First-principles data

Within r2SCAN+rVV10 on rescaled rev-vdW-DF2 geometries, subsurface interstitial H under the Al/Ru-terminated RuAl(110) surface (the most weakly bound atom of an adsorbed layer of 10.5 H atoms/nm² (8 per cell), with the others left on the surface, most stable site up to 2.15 Å deep) (remark: the same calculation in rev-vdW-DF2 missed its lab check on pure metals; the slab may have a lower magnetic state) is found to have an energy relative to adsorbed H of 1.01 eV.
H at a subsurface interstitial site of FM Co(0001) (H coverage 14.7 atoms/nm² (7 per cell), most weakly bound atom at its most stable site 2.15–4.3 Å below the surface, the rest staying adsorbed) was studied in RPBE on rescaled rev-vdW-DF2 geometries (remark: the same calculation in rev-vdW-DF2 missed its lab check on pure metals), where its energy relative to adsorbed H equals 0.50 eV.